We ran DFT (r2SCAN) on Ge5 La3 (#43) and found that its stiffness coefficient c11 is 134 GPa, its stiffness coefficient c12 is 29.0 GPa, its stiffness coefficient c13 is 40.5 GPa, its stiffness coefficient c22 is 133 GPa, its stiffness coefficient c23 is 44.8 GPa and its stiffness coefficient c33 is 128 GPa.

When Ge1 Se3 Sr1 (#12) is calculated with r2SCAN+rVV10, the stiffness coefficient c44 is 22.5 GPa, the stiffness coefficient c55 is 25.4 GPa, the stiffness coefficient c66 is 12.6 GPa, the stiffness coefficient c15 is 7.7 GPa, the stiffness coefficient c25 is 1.3 GPa and the stiffness coefficient c35 is 11.2 GPa.

We ran r2SCAN+rVV10 on C4H14Br4N2Pb (P-1) and found that its stiffness coefficient c45 is 1.1 GPa, its stiffness coefficient c46 is -0.3 GPa and its stiffness coefficient c56 is -1.1 GPa.

We ran DFT (r2SCAN) on Ba2 Ga1 Ge1 (#38) and found that its stiffness coefficient c11 is 62.6 GPa, its stiffness coefficient c12 is 15.5 GPa, its stiffness coefficient c13 is 13.1 GPa, its stiffness coefficient c22 is 61.8 GPa, its stiffness coefficient c23 is 20.1 GPa and its stiffness coefficient c33 is 40.0 GPa.

When Au4 La3 Pd2 (#12) is calculated with DFT (r2SCAN), the stiffness coefficient c11 is 82.9 GPa, the stiffness coefficient c12 is 83.3 GPa, the stiffness coefficient c13 is 71.4 GPa, the stiffness coefficient c22 is 122 GPa, the stiffness coefficient c23 is 78.8 GPa and the stiffness coefficient c33 is 83.6 GPa.

When C1 Mg2 O1 Sc6 (#225) is calculated with DFT (r2SCAN), the stiffness coefficient c11 is 130 GPa, the stiffness coefficient c12 is 66.7 GPa and the stiffness coefficient c44 is 77.9 GPa.

We ran DFT (r2SCAN) on KNd(SO₄)₂·H₂O (#14) and found that its stiffness coefficient c11 is 78.0 GPa, its stiffness coefficient c12 is 30.3 GPa, its stiffness coefficient c13 is 31.3 GPa, its stiffness coefficient c22 is 41.8 GPa, its stiffness coefficient c23 is 22.8 GPa and its stiffness coefficient c33 is 81.7 GPa.

We ran DFT (r2SCAN) on Ca1 Sn12 Sr3 (#123) and found that its stiffness coefficient c11 is 76.9 GPa, its stiffness coefficient c12 is 31.5 GPa, its stiffness coefficient c13 is 30.9 GPa, its stiffness coefficient c33 is 76.0 GPa, its stiffness coefficient c44 is 29.6 GPa and its stiffness coefficient c66 is 30.8 GPa.

We ran DFT (r2SCAN) on Ga1 Nb4 Zn1 (#124) and found that its stiffness coefficient c11 is 282 GPa, its stiffness coefficient c12 is 122 GPa, its stiffness coefficient c13 is 116 GPa, its stiffness coefficient c33 is 307 GPa, its stiffness coefficient c44 is 134 GPa and its stiffness coefficient c66 is 102 GPa.

When Pd2 Sr2 Zn1 (#71) is calculated with DFT (r2SCAN), the stiffness coefficient c44 is 19.2 GPa, the stiffness coefficient c55 is 19.3 GPa and the stiffness coefficient c66 is 34.3 GPa.

When Co1 Hf1 Ni1 Zr1 (#38) is calculated with DFT (r2SCAN), the stiffness coefficient c44 is 9.5 GPa, the stiffness coefficient c55 is 67.5 GPa and the stiffness coefficient c66 is 75.1 GPa.

We ran DFT (r2SCAN) on B4 Mg1 Ru3 (#63) and found that its stiffness coefficient c44 is 106 GPa, its stiffness coefficient c55 is 128 GPa and its stiffness coefficient c66 is 170 GPa.

When Nb3 Ta4 W2 (#12) is calculated with DFT (r2SCAN), the stiffness coefficient c11 is 285 GPa, the stiffness coefficient c12 is 166 GPa, the stiffness coefficient c13 is 178 GPa, the stiffness coefficient c22 is 307 GPa, the stiffness coefficient c23 is 173 GPa and the stiffness coefficient c33 is 296 GPa.

We ran DFT (r2SCAN) on As2 Ca1 O8 Zn2 (#2) and found that its stiffness coefficient c11 is 108 GPa, its stiffness coefficient c12 is 48.5 GPa, its stiffness coefficient c13 is 36.4 GPa, its stiffness coefficient c22 is 88.9 GPa, its stiffness coefficient c23 is 43.6 GPa and its stiffness coefficient c33 is 97.9 GPa.

When Ca1 Cu4 Mg2 (#140) is calculated with DFT (r2SCAN) (remark: elastically unstable), the stiffness coefficient c11 is 106 GPa, the stiffness coefficient c12 is 37.7 GPa, the stiffness coefficient c13 is 55.9 GPa, the stiffness coefficient c33 is 100 GPa, the stiffness coefficient c44 is 22.2 GPa and the stiffness coefficient c66 is -2.2 GPa.

We ran r2SCAN+U on Fe2GaO4 (C2/c) and found that its stiffness coefficient c11 is 288 GPa, its stiffness coefficient c12 is 154 GPa, its stiffness coefficient c13 is 158 GPa, its stiffness coefficient c22 is 281 GPa, its stiffness coefficient c23 is 151 GPa and its stiffness coefficient c33 is 276 GPa.

When Ga7 Mg2 Zn2 (#12) is calculated with DFT (r2SCAN), the stiffness coefficient c11 is 120 GPa, the stiffness coefficient c12 is 34.5 GPa, the stiffness coefficient c13 is 39.7 GPa, the stiffness coefficient c22 is 116 GPa, the stiffness coefficient c23 is 32.8 GPa and the stiffness coefficient c33 is 75.1 GPa.

We ran DFT (r2SCAN) on Au1 In3 O6 (#2) and found that its stiffness coefficient c45 is 1.5 GPa, its stiffness coefficient c46 is -7.0 GPa and its stiffness coefficient c56 is -3.0 GPa.

We ran DFT (r2SCAN) on Ga2 Sc2 Te1 (#166) and found that its stiffness coefficient c11 is 162 GPa, its stiffness coefficient c12 is 42.3 GPa, its stiffness coefficient c13 is 42.2 GPa, its stiffness coefficient c33 is 112 GPa, its stiffness coefficient c44 is 53.1 GPa and its stiffness coefficient c14 is -17.3 GPa.

When Dy1 Na1 Ni1 O6 W1 (#4) is calculated with r2SCAN+U, the stiffness coefficient c11 is 243 GPa, the stiffness coefficient c12 is 115 GPa, the stiffness coefficient c13 is 98.9 GPa, the stiffness coefficient c22 is 249 GPa, the stiffness coefficient c23 is 104 GPa and the stiffness coefficient c33 is 242 GPa.

We ran r2SCAN+U on C1 K2 Mn3 O11 V2 (#176) and found that its stiffness coefficient c11 is 121 GPa, its stiffness coefficient c12 is 52.2 GPa, its stiffness coefficient c13 is 47.0 GPa, its stiffness coefficient c33 is 146 GPa and its stiffness coefficient c44 is 28.2 GPa.

We ran DFT (r2SCAN) on Sc3Zr3NiTe2 (P-62m) and found that its stiffness coefficient c11 is 160 GPa, its stiffness coefficient c12 is 67.2 GPa, its stiffness coefficient c13 is 65.8 GPa, its stiffness coefficient c33 is 111 GPa and its stiffness coefficient c44 is 62.3 GPa.

We ran DFT (r2SCAN) on Pd3SbAs (C2/m) and found that its stiffness coefficient c46 is 8.5 GPa.

When Hf1 Ni1 P1 Zr1 (#11) is calculated with DFT (r2SCAN), the stiffness coefficient c46 is 5.8 GPa.